third transition state in the aqueous cleavage of the Si-H bond of Si(SiH3)(SnH3)(OH)-H (a cluster model of SiGeSn) by OH⁻, 3 further explicit waters, etchant at 1 mol/L, associative path; at this point: H transfer | ωB97M-V/SMD//B3LYP-D4 | IAO charge on the central Si atom: 1.04 e | intrinsic atomic orbital (IAO) charge of the departing hydrogen: -0.42 e
the second transition state in the aqueous cleavage of the Si-Ge bond of Si(GeH3)(OH)2-GeH3 (a cluster model of SiGe) by acid hydrolysis with H3O⁺, 3 further explicit waters, etchant at 1 mol/L, direct path with no adduct; at this point: 2 H transfers | ωB97M-V/SMD//B3LYP-D4 | IAO charge on the central Si atom: 1.57 e | intrinsic atomic orbital (IAO) charge of the departing germanium: -0.18 e
the third intermediate in the aqueous cleavage of the Si-Si bond of SiHF2-SiH3 (a cluster model of silicon) by HF2⁻, 3 further explicit waters, etchant at 1 mol/L, associative path; at this point: with the bond broken and a new group on the center | ωB97M-V/SMD//B3LYP-D4 | IAO charge on the central Si atom: 1.81 e | intrinsic atomic orbital (IAO) charge of the departing silicon: -0.27 e
third transition state in the aqueous cleavage of the Si-Si bond of SiF-Si across the dimer of a nine-atom cage cut from Si(100) and capped with H (a cluster model of silicon) by HF, 3 further explicit waters, etchant at 1 mol/L, associative path; at this point: H transfer | ωB97M-V/SMD//B3LYP-D4 | IAO charge on the central Si atom: 1.17 e | intrinsic atomic orbital (IAO) charge of the departing silicon: -0.27 e